First-principles data

W2Mo2S7Se in P3m1, -1.5% biaxial strain in the (0001) plane; GFN1-xTB (tight binding) (remark: doubtful: it relaxed to a cell whose proportions differ from the given one's by over 8%; without LO-TO splitting); highest-frequency Γ mode without LO–TO splitting: 454 1/cm
AgInSiS4 in I-4, no. 82; DD-r2SCANH; computed energy band gap: 3.31 eV
LuCoZn in Imma, no. 74, on the lattice of ScCoZn; DFT-PBEsol; wavenumber of the lowest-lying optical phonon at the Brillouin zone centre (negative if imaginary): 84.31 1/cm
Zn2SiO4-III in Pnma, no. 62, +4.5% shear strain between [001] and [010]; DFT-HSE06; computed energy band gap: 4.64 eV [observed: unstrained Zn2SiO4 (willemite, R-3): band gap 5.4 eV]
PbMg3SSe3 in Pmm2, no. 25; DFT (LDA); electron effective mass: 0.48 m_0
SrRu2S4O2 in C2, +2% biaxial strain in the (001) plane, other dimensions held; MS1; near-Fermi-level density of states (DOS, window half-width ≈ 0.2 eV): 0.470 states/eV per atom
SrGa2S2Se2 in Cccm; PET-MAD-S 1.6+D3(BJ) (machine-learned potential); E_form: -1.35 eV atom⁻¹
GaAlB2N4 in Amm2, no. 38; DFT-PBEsol; aggregate compressional wave velocity VP: 10.69 km/s; transverse acoustic velocity vT in polycrystalline form: 6.363 km/s; θD^el: 1039 K
NbReSeTe3 in P3m1; DFT-HSE06; computed energy band gap: 0.00 eV
Fe2PtPd in P4/mmm, +2.4% biaxial strain in the (001) plane; SevenNet-l3i5 (machine-learned potential); volume: 14.3 A^3/atom
InGa5Sb6 in P3m1, no. 156; DFT-r2SCAN; wavenumber of the lowest-lying optical phonon at the Brillouin zone centre (negative if imaginary): 28.07 1/cm
BaSr2Mg in Fm-3m; DFT-PBEsol (remark: doubtful: two programs disagree under PBEsol); electron-phonon coupling constant λ: 0.334